Computed values

Within r2SCAN, orthorhombic Ge1 Pd3(010) surface (space group Pnma) (11.6 Å thick) is found to have a surface energy of 1.64 J/m².
monoclinic Ag2 Pt1(100) surface (space group P2/m) (13.8 Å thick) was studied in PBEsol, where its surface energy equals 1.20 J/m².
Within r2SCAN+SOC, tetragonal C4 Ti3 W1(100) surface (space group I4/mmm) (4.3 Å thick) (remark: doubtful: it includes the strain energy of another functional's geometry) is found to have a surface energy of 1.79 J/m².
Within r2SCAN, cubic La1 Pt1(110) surface (space group Fm$\bar{3}$m) (12.6 Å thick) is found to have a surface energy of 1.07 J/m².
Within PBEsol, monoclinic Sc2 Te1(100) surface (space group C2/m) (7.5 Å thick) is found to have a surface energy of 0.64 J/m².
Within mBEEF, orthorhombic As1 Ga3 N1 P1(010) surface (space group Imm2) (7.4 Å thick) (remark: doubtful: it includes the strain energy of another functional's geometry) is found to have a surface energy of 0.63 J/m².
Within HSE06, cubic Ag1 In1 La1 Mg1(110) surface (space group F$\bar{4}$3m) (5.1 Å thick) (remark: doubtful: it includes the strain energy of another functional's geometry) is found to have a surface energy of 0.83 J/m².
Within MACE-MPA-0 (machine-learned potential), orthorhombic Ge1 Rh1 Y1(110) surface (space group Pnma) (9.1 Å thick) (remark: doubtful: the cells may differ in a second way, such as a distortion that only some of them made, so their differences needn't come from the stated change) is found to have a surface energy of 1.46 J/m².
Within AM05, the (110) surface of HfZr2Zn3 (space group P4/mmm) (4.6 Å film) (remark: doubtful: it includes the strain energy of another functional's geometry) is found to have a surface energy of 2.13 J/m².
monoclinic Au2 Pd1 Sb2 Sn2(110) surface (space group C2/m) (11.9 Å thick) was studied in PET-OMAD-S (machine-learned potential), where its surface energy equals 0.72 J/m².
tetragonal Au1 Ru4 Sc5(101) surface (space group P4/mmm) (9.4 Å thick) was studied in HSE06 (remark: doubtful: it includes the strain energy of another functional's geometry), where its surface energy equals 2.20 J/m².
tetragonal Ge1 Ir2 La1 P1(100) surface (space group P4/nmm) (6.2 Å thick) was studied in r2SCAN, where its surface energy equals 1.22 J/m².
orthorhombic Al1 La1 Zn1(100) surface (space group Imm2) (6.9 Å thick) was studied in r2SCAN, where its surface energy equals 1.15 J/m².
Within HSE06, tetragonal Mg1 Ni1 Sc1(110) surface (space group P4/mmm) (4.5 Å thick) (remark: doubtful: it includes the strain energy of another functional's geometry) is found to have a surface energy of 1.17 J/m².
triclinic C1 La6 N2(110) surface (space group P$\bar{1}$) (9.3 Å thick) was studied in HISS (remark: doubtful: it includes the strain energy of another functional's geometry), where its surface energy equals 0.75 J/m².
tetragonal Ba1 Pt2 Y1(110) surface (space group P4/mmm) (5.0 Å thick) was studied in PBEsol, where its surface energy equals 0.74 J/m².